Formula  Method  Result
mixed F/OH-functionalized 3C-SiC(111) (Si face, F:OH = 2:1)  Ours   (r2SCAN)  IP 7.21 eV
Si-terminated 3C-SiC(111) covered with 1/3 ML each of H, OLi and SH at −3% strain  Ours   (r2SCAN)  IP 4.18 eV
(2/3 NH₂ + 1/3 CN)/Ge(111) (ε = +1%)  VASP (HSE06)  IP 5.47 eV
Si-polar 3C-SiC(111) surface with 2/3 ML of F and 1/3 ML of H at a strain of −1.5%  Ours   (r2SCAN)  IP 7.59 eV; surface electron affinity 5.97 eV
(2/3 ML H + 1/3 ML Cl)/Si(111) under an applied strain of +1%  Ours   (r2SCAN)  IP 5.30 eV; surface electron affinity 4.62 eV
C-terminated 3C-SiC(111) surface with 2/3 ML N and 1/3 ML CH₃ at a strain of +1%  Ours   (r2SCAN)  IP 5.20 eV; surface electron affinity 3.55 eV
Si(111) surface functionalized with an equimolar Br/CCH/CH₃ monolayer at a strain of −2%  VASP (HSE06)  IP 4.33 eV; surface electron affinity 3.38 eV
Si(111) terminated with 2/3 Cl and 1/3 NC  Ours   (r2SCAN)  IP 6.90 eV; surface electron affinity 6.14 eV
C-terminated 3C-SiC(111) surface functionalized with a 1:1:1 CN/F/P monolayer at a strain of −1.5%  HSE06 hybrid DFT  IP 9.91 eV; surface electron affinity 7.77 eV
1:1:1 Cl/F/H-terminated diamond (111) surface (ε = +2%)  VASP (HSE06)  IP 6.81 eV; surface electron affinity 1.63 eV
Si(111) with mixed H/I/SiH₃ termination (1/3 ML each) under −2.5% strain  Ours   (r2SCAN)  IP 4.68 eV; surface electron affinity 4.22 eV
Ge(111) terminated with 2/3 H and 1/3 SH  Ours   (r2SCAN)  IP 4.75 eV; surface electron affinity 4.39 eV
Br/CN/OH-terminated Si(111) (1:1:1)  HSE06 hybrid DFT  IP 6.94 eV; surface electron affinity 5.81 eV
Si-terminated 3C-SiC(111) surface with 2/3 ML H and 1/3 ML OCH₃ at a strain of +1%  Ours   (r2SCAN)  IP 5.13 eV; surface electron affinity 3.49 eV
C-terminated 3C-SiC(111) surface functionalized with a 1:1:1 CN/F/P monolayer at a strain of −1%  Ours   (r2SCAN)  IP 9.48 eV; surface electron affinity 7.83 eV
Si(111) terminated with 2/3 H and 1/3 OH under +2% strain  VASP (HSE06)  IP 4.76 eV; surface electron affinity 3.73 eV
F on the Si face of 3C-SiC(111) at +2.5% strain  Ours   (r2SCAN)  IP 8.33 eV